Simulation summary

rammelsbergite (NiAs2) (space group Pnnm) by PBE (remark: doubtful: it includes the strain energy of another functional's geometry) → formation energy per atom -0.2 eV per atom
ordered Cs0.25K0.75 (space group P4/mmm) by LDA → formation energy per atom 0.0 eV per atom
Ti4NbZrHf2Si8 (space group Pmm2) by PET-OMat-S (machine-learned potential) → formation energy per atom -0.5 eV per atom
HfSTe (space group P3m1) by r2SCAN+rVV10+SOC (remark: doubtful: it includes the strain energy of another functional's geometry) → formation energy per atom -1.4 eV per atom
W2MoO9 (space group Cmmm) by WC (remark: doubtful: it includes the strain energy of another functional's geometry) → formation energy per atom -2.1 eV per atom
SrFCl (space group P6_3/mmc) by PBEsol → formation energy per atom -3.2 eV per atom
Mo6C5 (space group C2/m) by PBEsol → formation energy per atom 0.0 eV per atom
Ta2W2SeSTe6 (space group Pm) by PBEsol → formation energy per atom -0.3 eV per atom
Hf4CN3 (space group C2/m) by SevenNet-0 (machine-learned potential) → formation energy per atom -1.6 eV per atom
VHfTe4 (space group P2/m) by PBE+D3(BJ) → formation energy per atom -0.5 eV per atom
Zn3MgSi4O12 (space group C2) by MACE-MPA-0 (machine-learned potential) → formation energy per atom -2.5 eV per atom
ordered InAs0.8Sb0.2 (space group I-4m2) by LDA (remark: doubtful: it includes the strain energy of another functional's geometry) → formation energy per atom -0.2 eV per atom